DFT results

Compound; System; Theory; Remark; Ionization energy [eV]
GeBi2Te4; freestanding sheet, bilayer, one layer rotated by 180°, Te over deeper-lying Te; DFT-PBE; doubtful; 4.6
GaInS2; freestanding sheet, bilayer, 180° twist, S above a hollow site; HSE06@PBE; doubtful; 6.2
CdCl2; sheet, two layers, turned 180°, Cl over Cl; PBE+D3(BJ); -; 8.0
BiSnSbS4; freestanding sheet, bilayer, one layer rotated by 180°, S over deeper-lying S; DFT (LDA); doubtful; 5.8